Compound & Case & Theory & Remark & Result \\
\hline
a-GaZnO (Ga:Zn = 1:5) & O atom (bonded to 4 Zn; 2.99 Å from the defect) at an O vacancy holding two H (charge +2; as one H on metal and a hydroxyl; the missing O was bonded to 4 Zn; nearest metals Zn at 1.9 Å, Zn at 2.0 Å, Zn at 2.4 Å, Zn at 2.7 Å and Zn at 3.5 Å) & r²SCAN & such values missed their lab check; a learned potential made the glass & ¹⁷O QCC (C_Q) -1.95 MHz; η (EFG) 0.32 \\
amorphous InGaZnO_x (In/Ga/Zn molar ratio 10/1/1) & O atom (bonded to 3 In and 1 Ga; 2.64 Å from the defect) at an O vacancy holding one H (charge +1; as H on metal; the missing O was bonded to 3 In and 1 Ga; nearest metals Ga at 1.8 Å, In at 2.2 Å, In at 2.5 Å, In at 2.8 Å and In at 3.6 Å) & r²SCAN & such values missed their lab check; a learned potential made the glass; the structure isn't a minimum in HSE06 & ¹⁷O QCC (C_Q) -2.03 MHz; η (EFG) 0.44 \\
amorphous InGaZnO_x (In/Ga/Zn molar ratio 2/1/3) & O atom (bonded to 1 In and 3 Zn; to 4 Zn without the defect; 3.04 Å from the defect) at an O vacancy holding two H (charge 0; as two H on metals; the missing O was bonded to 1 Ga and 3 Zn; nearest metals Zn at 1.9 Å, Zn at 2.0 Å, Zn at 2.5 Å, Ga at 3.2 Å and Zn at 3.3 Å) & LAK on r2SCAN geometries & such values missed their lab check; a learned potential made the glass & ¹⁷O QCC (C_Q) -2.42 MHz \\
amorphous InGaZnO_x (In/Ga/Zn molar ratio 5/1/6) & O atom (bonded to 1 Ga and 2 Zn at 1.84 to 1.98 Å), quenched, defect-free, sample ID 6 & r2SCAN with semicore states & such values missed their lab check; a learned potential made the glass & ¹⁷O QCC (C_Q) 5.15 MHz \\
a-InGaO (In:Ga = 1:2) & O atom (bonded to 1 In and 2 Ga; 3.76 Å from the defect) at an O vacancy holding one H (charge -1; as H on metal; the missing O was bonded to 2 In and 2 Ga; nearest metals In at 1.8 Å, Ga at 2.0 Å, In at 2.1 Å, Ga at 2.5 Å and Ga at 3.7 Å) & LAK on r2SCAN geometries & such values missed their lab check; a learned potential made the glass; metals trap two of the electrons, and in HSE06 such forms are almost never as stable as charge +1 & ¹⁷O QCC (C_Q) 4.93 MHz \\
amorphous InGaZnO_x (In/Ga/Zn molar ratio 1/1/4) & O atom (bonded to 1 In, 1 Ga and 1 Zn; 2.70 Å from the defect) at an O vacancy holding two H (charge 0; as two H on metals; the missing O was bonded to 1 In, 1 Ga and 2 Zn; nearest metals Ga at 1.8 Å, Zn at 2.1 Å, In at 2.4 Å, Zn at 2.6 Å and Ga at 3.3 Å) & HSE06 on r2SCAN geometries & such values missed their lab check; a learned potential made the glass & ¹⁷O QCC (C_Q) 4.34 MHz \\
a-InGaO (In:Ga = 3:1) & O atom (bonded to 3 In and 1 Ga; 2.90 Å from the defect) at an O vacancy (charge +2; the missing O was bonded to 3 In and 1 Ga; nearest metals In at 1.9 Å, In at 2.2 Å, Ga at 2.4 Å, In at 2.6 Å and In at 3.3 Å) & LAK on r2SCAN geometries & such values missed their lab check; a learned potential made the glass; the sign means little, as η is near 1 & ¹⁷O QCC (C_Q) 1.69 MHz \\
a-InZnO (In:Zn = 1:3) & O atom (bonded to 1 In and 3 Zn; 2.55 Å from the defect) at an O vacancy (charge +2; the missing O was bonded to 1 In and 3 Zn; nearest metals Zn at 2.2 Å, Zn at 2.2 Å, In at 2.6 Å, Zn at 2.6 Å and Zn at 3.5 Å) & LAK on r2SCAN geometries & such values missed their lab check; a learned potential made the glass & ¹⁷O QCC (C_Q) -2.19 MHz \\
am-Ga$_2$O$_3$ & O atom (bonded to 3 Ga; 3.86 Å from the defect) at interstitial H (charge -1; as a hydroxyl; nearest metals Ga at 2.3 Å, Ga at 2.3 Å, Ga at 2.4 Å, Ga at 2.5 Å and Ga at 2.9 Å) & HSE06 on r2SCAN geometries & such values missed their lab check; a learned potential made the glass; metals trap two of the electrons; includes a lasting rearrangement of the glass & ¹⁷O QCC (C_Q) 4.76 MHz \\
amorphous In-Ga oxide (In:Ga = 1:5) & O atom (bonded to 1 In and 3 Ga at 1.86 to 2.39 Å), defect-free, quenched sample 4 & r2SCAN with semicore states & such values missed their lab check; a learned potential made the glass & ¹⁷O QCC (C_Q) 3.69 MHz \\
amorphous InGaZnO_x (In/Ga/Zn molar ratio 3/1/1) & O atom (bonded to 3 In and 1 Zn; 3.15 Å from the defect) at an O vacancy holding one H (charge -1; as H on metal; the missing O was bonded to 3 In and 1 Zn; nearest metals In at 2.0 Å, Zn at 2.2 Å, In at 2.3 Å, In at 2.3 Å and Ga at 3.0 Å) & r²SCAN & such values missed their lab check; a learned potential made the glass; it may ionize in a larger cell; metals trap two of the electrons, and in HSE06 such forms are almost never as stable as charge +1; includes a lasting rearrangement of the glass & ¹⁷O QCC (C_Q) 2.38 MHz; η (EFG) 0.62 \\
a-GaZnO (Ga:Zn = 2:1) & O atom (bonded to 2 Ga and 1 Zn; 3.79 Å from the defect) at interstitial H (charge -1; as a hydroxyl; nearest metals Ga at 2.4 Å, Ga at 2.6 Å, Ga at 2.9 Å, Zn at 3.0 Å and Ga at 3.1 Å) & HSE06 on r2SCAN geometries & such values missed their lab check; a learned potential made the glass; metals trap two of the electrons & ¹⁷O QCC (C_Q) 5.42 MHz \\